DFT results

DFT-r2SCAN predicts that the Ca-Pd-Ga compound Ca2PdGa3 (Cm, no. 8) has a states at the Fermi level per eV per atom of its element (Ca 3d) of 0.27, a states at the Fermi level per eV per atom of its element (Pd 4d) of 0.15, a states at the Fermi level per eV per atom of its element (Ga 4s) of 0.036 and a states at the Fermi level per eV per atom of its element (Ga 4p) of 0.31.
DFT-r2SCAN gives the Rh-Au-Ga compound RhAuGa4 (Imma, no. 74) a states at the Fermi level per eV per atom of its element (Rh 4d) of 0.41, a states at the Fermi level per eV per atom of its element (Au 5d) of 0.075, a states at the Fermi level per eV per atom of its element (Ga 4s) of 0.058 and a states at the Fermi level per eV per atom of its element (Ga 4p) of 0.31.
DFT-r2SCAN gives rubidium gold bromide (Rb7Au4Br) (Cm, no. 8) a states at the Fermi level per eV per atom of its element (Au 5d) of 0.008 and a states at the Fermi level per eV per atom of its element (Br 4p) of 0.050.
DFT-r2SCAN predicts that Ca3Mg2In4 (C2/m) has a states at the Fermi level per eV per atom of its element (Ca 3d) of 0.34, a states at the Fermi level per eV per atom of its element (In 5s) of 0.045 and a states at the Fermi level per eV per atom of its element (In 5p) of 0.29.
DFT-r2SCAN gives the Ca-Ni-Ga compound CaNi2Ga2 (I4/mmm, no. 139) a states at the Fermi level per eV per atom of its element (Ca 3d) of 0.33, a states at the Fermi level per eV per atom of its element (Ni 3d) of 0.46, a states at the Fermi level per eV per atom of its element (Ga 4s) of 0.047 and a states at the Fermi level per eV per atom of its element (Ga 4p) of 0.43.
DFT-r2SCAN gives titanium copper nitride (Ti4CuN2) (Cmcm, no. 63) a states at the Fermi level per eV per atom of its element (Ti 3d) of 0.71, a states at the Fermi level per eV per atom of its element (Cu 3d) of 0.18 and a states at the Fermi level per eV per atom of its element (N 2p) of 0.067.
DFT-r2SCAN predicts that Ni9Ga2S2 (I-4m2) has a states at the Fermi level per eV per atom of its element (Ni 3d) of 0.70, a states at the Fermi level per eV per atom of its element (Ga 4s) of 0.084, a states at the Fermi level per eV per atom of its element (Ga 4p) of 0.087 and a states at the Fermi level per eV per atom of its element (S 3p) of 0.39.
DFT-r2SCAN predicts that strontium yttrium scandium sulfide (Sr3Y3ScS8) (R-3m, no. 166) has a states at the Fermi level per eV per atom of its element (Sr 4d) of 0.30, a states at the Fermi level per eV per atom of its element (Y 4d) of 0.68, a states at the Fermi level per eV per atom of its element (Sc 3d) of 0.58 and a states at the Fermi level per eV per atom of its element (S 3p) of 0.041.